## bare GaN(10-10), etch step (*N)2(*NCl)GaCl → the surface without it + GaCl(g) (GaCl leaving; once the site has reacted with 1 Cl2), 0.99 nm² cell
rev-vdW-DF2//r²SCAN+rVV10 results
remark: not checked against measurements; a spin crossing wasn't calculated; it's only for a move to another site; the product is barely a minimum; the saddle may be that of another motion
reverse activation energy relative to the adsorbed products: 0.02 eV

## interstitial H near the interface of amorphous HfO2 on amorphous In2O3, 0.9 Å into the amorphous HfO2 from interface 2, bonded to 1 O at charge +1, bonded to 2 In at charge -1
HISS results
remark: one site in one model; one charge is only metastable; not converged with the cell's size; the same calculation in HSE06 missed its lab check
(+1/-1) charge transition level above the VBM of amorphous In2O3: 4.53 eV

## amorphous Si4O5N2, one CH4 molecule, at one cell's lowest site, centred 2.84 Å from the nearest atom of the undisturbed glass, closest contact H to O 2.54 Å
PBE0-D3(BJ) on r²SCAN+rVV10 geometries results
remark: not checked against measurements; a learned potential made the glass
E_sol (vs. free gas, < 0 if bound): -0.10 eV

## a-InGaZnO (In:Ga:Zn = 1:1:4), O atom (neighbours Zn at 1.88 Å (which has 4 O), Zn at 1.92 Å (4 O), In at 2.27 Å (6 O), Zn at 2.47 Å (4 O); 2.57 Å from the defect) at an O vacancy holding one H (charge -1; as H on metal; the missing O was bonded to 4 Zn; nearest metals Zn at 1.1 Å, Zn at 1.6 Å, Zn at 2.2 Å, Zn at 3.2 Å and Zn at 3.3 Å)
LAK ΔSCF on r²SCAN geometries results
remark: not checked against measurements; a learned potential made the glass; metals trap two of the electrons, and in HSE06 such forms are almost never as stable as charge +1; includes a lasting rearrangement of the glass; without the cell's charged background, about 0.2 eV higher per unit of positive charge
O 1s core-level binding energy shift relative to the O average in the defect-free film: -0.86 eV

## tetragonal niobium monophosphide (NbP) (I4_1md, #109), isolated [110] nanowire with a diameter of 0.66 nm, made, wire stoichiometry Nb5P5, 10 atoms in the 1D unit cell
RPBE on rescaled r²SCAN geometries results
remark: this method missed its lab check on elements' work functions; partly reconstructed from the ideal cut
work function Φ: 4.26 eV

## monoclinic ZrO2 (P21/c), interstitial H
DD-RSH-CAM results
remark: a lower state may be missing; this method missed its lab check
ε(+/-) − E_v: 4.75 eV
E_c − ε(+/-): 1.53 eV

## AlMe2Cl adsorbed on TiN(111), with a full layer of O in the places of the next N, and H on one O in three, molecular adsorption, coverage 1.08 nm⁻²
rev-vdW-DF2 results
remark: not checked against measurements; an idealized termination; counts from the monomer, though the vapour can be largely dimers
binding energy to the surface (negative if bound): -1.74 eV

## a-InGaZnO (In:Ga:Zn = 4:2:3), In atom (bonded to 5 O and 1 H; to 5 O without the defect; 1.87 Å from the defect) at interstitial H (charge -1; as H on metal; nearest metals Zn at 1.8 Å, In at 1.9 Å, Zn at 3.0 Å, Zn at 3.1 Å and In at 3.2 Å)
LAK on r²SCAN geometries results
remark: such values missed their lab check, which had only other elements; a learned potential made the glass; usually not the lowest form at this charge
¹¹⁵In NMR quadrupolar coupling parameter C_Q: 111 MHz